formula & case & method & remark & activation energy of the vacancy hop relative to Mo's own (barrier difference less binding) [eV] \\
\hline
Bi_Mo substitutional defect in amorphous MoN & mean of the per-site values & PBEsol on r2SCAN geometries & not checked against measurements; a learned potential made the glass; only 1 site gave a value; sites were chosen for an easy hop of the host's atom & -2.90 \\